1. KAuC2N2 (R-3): DFT-PBEsol ΔEf -0.04 eV atom⁻¹
2. In2GaP3 (P3m1): DFT-PBEsol (remark: doubtful: it includes the strain energy of another functional's geometry) ΔEf -0.24 eV atom⁻¹
3. Ti3SiGe4 (P-43m): PET-OMat-S (machine-learned potential) ΔEf 0.42 eV atom⁻¹
4. MgSiAs2 (R-3m): DFT-r2SCAN (remark: doubtful: it includes the strain energy of another functional's geometry) ΔEf -0.15 eV atom⁻¹